formula & symmetry & system & theory & remark & result \\
\hline
CaY2Au2CuIn3 & Cm & - & HSE & - & electronic DOS in a window of about ±0.4 eV centered on the Fermi energy 0.392 states/eV per atom \\
La4SbN2 & P21/m & v_La[0] (16-fold site), calculated in a cell of 28 atoms & HSE & - & electronic DOS in a window of about ±0.4 eV centered on the Fermi energy 0.441 states/eV per atom \\
Ag2CoSn3Se8 & R-3m & v_Se[0] (next to 1 Ag and 3 Sn), calculated in a cell of 28 atoms & DFT-LDA & - & electronic DOS in a window of about ±0.4 eV centered on the Fermi energy 0.334 states/eV per atom; spin polarization near the Fermi level 6.85 %; total spin magnetic moment of the cell 0.666 Bohr magnetons; maximum spin magnetic moment on a single atom 0.679 Bohr magnetons \\
TiVGe & P4/nmm & Sn_Ge, on 1 of 8 sublattice sites & DFT-LDA & - & electronic DOS in a window of about ±0.4 eV centered on the Fermi energy 0.649 states/eV per atom \\
ordered ScAs0.5Sb0.5 & P63/mmc & - & r2SCAN+SOC & doubtful & electronic DOS in a window of about ±0.4 eV centered on the Fermi energy 0.202 states/eV per atom \\
Y2Pt3PdGa4 & P-4m2 & v_Y[0], calculated in a cell of 30 atoms & GGA-PBEsol & - & electronic DOS in a window of about ±0.4 eV centered on the Fermi energy 0.531 states/eV per atom \\
cupric oxide & P42/mmc & P_O, 5% P substitution & HSE & - & electronic DOS in a window of about ±0.4 eV centered on the Fermi energy 0.322 states/eV per atom \\
Cu3AsS4 & P-43m & - & HISS & - & electronic DOS in a window of about ±0.4 eV centered on the Fermi energy 0.026 states/eV per atom \\